Computed values

Calculations on the second transition state in the aqueous cleavage of the Ga-O bond of Ga(OH)2(H2O)-OGa(OH)2(H2O) (a cluster model of Ga2O3) by HO2⁻ (keeping its O-O bond) (3 further explicit waters, etchant at 1 mol/L, a path on which the metal first binds the new group; at this point: Ga-O breaks) with B3LYP-D4/C-PCM yield a Ga–O(leaving group) distance of 2.701 Å and an absolute value of the imaginary frequency of 81 cm^-1.